* ordered Ga$_{2}$Se$_{0.5}$S$_{1.5}$Te (Cm, no. 8): r²SCAN highest zone-centre vibration of the computed cell 369.4 cm⁻¹, energy of mixing from Ga2Se2Te and Ga2S2Te in the I41md structure 0.772 meV/atom
* K$_{4}$InIBr$_{4}$ (I4/m, no. 87): r²SCAN highest zone-centre vibration of the computed cell 129.4 cm⁻¹, energy of mixing from K4InBr5 and K4InI5 in the I4/m structure 4.608 meV/atom
* ordered In$_{0.5}$Ga$_{1.5}$O$_{3}$ (Cm, no. 8): r²SCAN highest zone-centre vibration of the computed cell 741.0 cm⁻¹
* YLuGe2O7 (C2): PBEsol (remark: doubtful: the cells may differ in a second way, such as a distortion that only some of them made, so their differences needn't come from the stated change) highest zone-centre vibration of the computed cell 907.1 cm⁻¹
* aluminum niobate (AlNbO$_{4}$) (P2/c, no. 13): r²SCAN highest zone-centre vibration of the computed cell 847.5 cm⁻¹
* KNa2Au3Sb2 (R-3m): r²SCAN highest zone-centre vibration of the computed cell 193.9 cm⁻¹
* KH2N (Cm): HSE06 highest zone-centre vibration of the computed cell 3498 cm⁻¹
* In3Ga3S3Te2Se (P31m): r2SCAN+D3(BJ) highest zone-centre vibration of the computed cell 284.8 cm⁻¹, energy of mixing from InGaSSe and InGaSTe in the P3m1 structure -1.085 meV/atom
* Co$_{2}$ZnGe (Cmmm, no. 65): MACE-MPA-0 (machine-learned potential) highest zone-centre vibration of the computed cell 247.8 cm⁻¹
* Cu$_{7}$AgO$_{4}$ (C2/m, no. 12): PET-OMat-S (machine-learned potential) highest zone-centre vibration of the computed cell 666.7 cm⁻¹
* RbK₃SeSO₆ (P3m1): r2SCAN+D3(BJ) highest zone-centre vibration of the computed cell 968.5 cm⁻¹
* CsLiZnS$_{2}$ (I$\bar{4}$m2, no. 119): HSE06 highest zone-centre vibration of the computed cell 427.1 cm⁻¹
* SnGeSi (Cm, no. 8): GFN1-xTB (tight binding) highest zone-centre vibration of the computed cell 443.1 cm⁻¹, energy of mixing from Ge2Si and Sn2Si in the Imma structure -145.3 meV/atom
* BeHg$_{4}$Te$_{5}$ (I$\bar{4}$, no. 82): r²SCAN highest zone-centre vibration of the computed cell 402.8 cm⁻¹
* Ag$_{2}$In$_{4}$Ni$_{2}$Bi$_{3}$Sb (C2, no. 5): r²SCAN (remark: doubtful: the cells may differ in a second way, such as a distortion that only some of them made, so their differences needn't come from the stated change) highest zone-centre vibration of the computed cell 151.0 cm⁻¹
* rhombohedral nickel trifluoride (R$\bar{3}$c, no. 167): PBEsol (remark: doubtful: the cell's symmetry or starting geometry may have kept it from a lower structure) highest zone-centre vibration of the computed cell 560.2 cm⁻¹